Formula & Space group & System & measured & Functional & Remark & Result \\
\hline
SnTlCsF6 & P312, No. 149 & - & - & vdW-DF3-opt2 & - & calculated smallest direct gap 4.529 eV \\
BeCd2MgS4 & Pm, No. 6 & - & - & r2SCAN meta-GGA & - & mean distance from the Be site to its 4 nearest neighbours 2.208 Å \\
W2VMo3Cr2 & I4mm & - & - & MACE-MPA-0 (machine-learned potential) & - & bulk modulus 327 GPa \\
In3Al3NP5 & P3m1 & at 1.5 GPa & - & DFT (PBEsol) & - & lowest optical phonon at the zone centre (negative if imaginary) 36.23 cm⁻¹ \\
Au2Nb & Immm, No. 71 & - & - & PET-MAD-S 1.6 (machine-learned potential) & - & shear modulus (Hill average) 64.80 GPa; Young's modulus (Hill average) 173.3 GPa; Poisson's ratio (Hill average) 0.338; longitudinal speed of sound in a polycrystal 4.111 km/s; transverse speed of sound in a polycrystal 2.036 km/s; elastic Debye temperature 263.4 K \\
baddeleyite-type hafnium oxide & - & - & static permittivity 18 (monoclinic, 298 K, approximate) & r2SCAN meta-GGA & - & static permittivity 17.7 \\
MoTa5N6 & Imm2, No. 44 & - & - & vdW-DF3-opt2 & - & calculated band gap 0.00 eV \\
Ru3Zr5 & P4/mmm, No. 123 & - & - & DFT (PBEsol) & - & bulk modulus 161 GPa \\
AlTi2HfB & P4/mmm, No. 123 & - & - & DFT (PBEsol) & without LO-TO splitting & top optical phonon 702 cm⁻¹ \\
LaGaSi2 & P-3m1 & - & - & HSE06 hybrid DFT & - & calculated band gap 0.00 eV \\
ZrNi2Cu & I4/mmm & - & - & MACE-MPA-0 (machine-learned potential) & - & bulk modulus 156 GPa \\
AgKC2 & P4/mmm, No. 123 & (110) biaxial strain, ε = -1.5% & - & DFT-LDA & - & volume 21.4 Å³ per atom \\
TiCoAl & I4mm & - & - & DFT (PBEsol) & - & bulk modulus 155 GPa \\
Zn4Be2S2TeSe3 & C2, No. 5 & - & - & r2SCAN meta-GGA & - & mean distance from the Be site to its 4 nearest neighbours 2.247 Å \\
TiSi2-type titanium digermanide & - & - & - & DFT (PBEsol) & - & energy of formation -0.52 eV per atom \\
InZn2Ca2 & Immm, No. 71 & - & - & HSE06 hybrid DFT & - & density of states within about 0.2 eV of the Fermi level 0.400 states/eV per atom \\